Be2Co3Hf in #191 by the learned potential PET-OMATPES, at its own relaxed structure and not DFT's → volume in a learned potential, at its own relaxed structure 11.05 Å³ per atom, formation energy in a learned potential, at its own relaxed structures -0.265 eV per atom, energy above rivals in a learned potential, at its own relaxed structures 58 meV per atom
BeHf8CsTe4 in #82 by the learned potential PET-MAD, at its own relaxed structure and not DFT's → volume in a learned potential, at its own relaxed structure 29.24 Å³ per atom, formation energy in a learned potential, at its own relaxed structures -0.429 eV per atom, energy above rivals in a learned potential, at its own relaxed structures 178 meV per atom
CoBe3Zn2 in R-3m by the learned potential PET-OMATPES, at its own relaxed structure and not DFT's → volume in a learned potential, at its own relaxed structure 10.12 Å³ per atom, formation energy in a learned potential, at its own relaxed structures -0.108 eV per atom, energy above rivals in a learned potential, at its own relaxed structures 50 meV per atom